r2SCAN gives intermetallic LiSc₂Rh₃ in P3̄m1, No. 164 (remark: 43% if the elements aren't told apart) a dominant facet family's share of the equilibrium crystal shape (ECS) area of 22 %.
r2SCAN predicts that lanthanum nickel iron oxide (La₄Ni₃FeO₁₂) in P1̄, No. 2 (remark: 48% if the elements aren't told apart) has a dominant facet family's share of the equilibrium crystal shape (ECS) area of 18 %.
r2SCAN+rVV10 predicts that Sc₈Se₃S₄ in C2/m, No. 12 (remark: 66% if the elements aren't told apart) has a dominant facet family's share of the equilibrium crystal shape (ECS) area of 33 %.
r2SCAN+rVV10 gives SbAsS₃ in Pnma, No. 62 a dominant facet family's share of the equilibrium crystal shape (ECS) area of 47 % and a Wulff shape flatness of 1.24.